DFT results

La3SiN3Se2 [No. 148]; DFT (r2SCAN); effective hole mass parallel to the ab plane: 12 mₑ; m*_h,∥c: 11 mₑ
C17H16ClCuN3O2 [No. 4]; r2SCAN+rVV10; m_h* along b: 11 mₑ; hole effective mass along the a axis: 42 mₑ
CeP2S6 [P42/m]; r2SCAN+rVV10; effective hole mass parallel to the ab plane: 2.4 mₑ; m*_h,∥c: 4.8 mₑ
zinc phosphorus triselenide (Zn2P2Se6) [No. 12]; r2SCAN+rVV10; valence-band hole effective mass at an angle of 3° to the reciprocal axis c*: 4.1 mₑ; hole mass m_h (⊥ to that direction): 0.43 mₑ
Li2Mn(HPO4)(PO4) [P21]; r2SCAN+U; valence-band hole effective mass at an angle of 5° to the reciprocal axis c*: 3.3 mₑ; m_h* along b: 5.6 mₑ; hole effective mass at 5° from the a axis: 9.7 mₑ
yttrium ultraphosphate (YP5O14) [No. 15]; DFT (r2SCAN); hole effective mass perpendicular to the ab plane: 4.5 mₑ; hole effective mass along the a axis: 12 mₑ; m_h* along b: 19 mₑ
C11H14O2S [No. 4]; r2SCAN+rVV10; m_h* along b: 25 mₑ
TlAgThCl6 [No. 163]; r2SCAN+rVV10; effective hole mass parallel to the ab plane: 2.1 mₑ; m*_h,∥c: 2.1 mₑ
NiCr2O6 [No. 2]; r2SCAN+U; valence-band hole effective mass at an angle of 8° to the reciprocal axis c*: 1.7 mₑ; hole effective mass at 5° from [110]: 2.5 mₑ
C24H22Cu2I2N4 [No. 2]; r2SCAN+rVV10; hole effective mass at 8° from [01−1]: 8.4 mₑ; hole effective mass at 14° from [111]: 30 mₑ
Ca2AlO3F [No. 129]; DFT (r2SCAN); effective hole mass parallel to the ab plane: 0.84 mₑ
Na5SbO5 [No. 15]; DFT (r2SCAN); effective hole mass along a direction tilted 7° from the normal to the b–c plane: 4.8 mₑ; m_h* (7° from c): 31 mₑ
C10H11ClO2 [No. 2]; r2SCAN+rVV10; hole effective mass at 17° from [101]: 13 mₑ; hole effective mass at 20° from [1−1−1]: 27 mₑ; hole effective mass at 10° from [11−1]: 38 mₑ
Li4Np3Se8 [No. 166]; r2SCAN+rVV10; effective hole mass parallel to the ab plane: 1.5 mₑ; m*_h,∥c: 2.1 mₑ
TmCrTeO6 [P-31c]; r2SCAN+U; effective hole mass parallel to the ab plane: 3.9 mₑ; m*_h,∥c: 5.3 mₑ
Ag3ScF6 [P6322]; DFT (r2SCAN); effective hole mass parallel to the ab plane: 44 mₑ; m*_h,∥c: 25 mₑ
AcSiBO5 [No. 152]; DFT (r2SCAN); effective hole mass parallel to the ab plane: 12 mₑ; m*_h,∥c: 0.63 mₑ
MnGa2Br4Cl4 [No. 12]; r2SCAN+U+rVV10; valence-band hole effective mass at an angle of 27° to the reciprocal axis c*: 8.7 mₑ; effective hole mass m_h parallel to [10−1]: 21 mₑ; m_h* along b: 41 mₑ
Li3MgNi3O8 [P1]; r2SCAN+U; m_h* (17° from c): 1.2 mₑ; hole effective mass at 19° from [110]: 2.5 mₑ; effective hole mass m_h parallel to [1−10]: 20 mₑ
CsAs2Se3 [No. 62]; r2SCAN+rVV10; hole effective mass along the a axis: 0.79 mₑ; m*_h,∥c: 1.8 mₑ; m_h* along b: 4.2 mₑ
ZnInAlS4 [No. 82]; DFT (r2SCAN); effective hole mass parallel to the ab plane: 1.0 mₑ; m*_h,∥c: 2.6 mₑ
PbTcO4Cl [Pmn21]; DFT (r2SCAN); m_h* along b: 1.5 mₑ; hole effective mass along the a axis: 4.9 mₑ; m*_h,∥c: 12 mₑ
SrSnS3 [No. 148]; r2SCAN+rVV10; effective hole mass parallel to the ab plane: 2.1 mₑ; m*_h,∥c: 3.0 mₑ
TeSe3O [No. 1]; r2SCAN+rVV10; hole effective mass at 2° from [011]: 0.52 mₑ; effective hole mass along a direction tilted 19° from the normal to the b–c plane: 1.5 mₑ; hole effective mass at 23° from [110]: 3.1 mₑ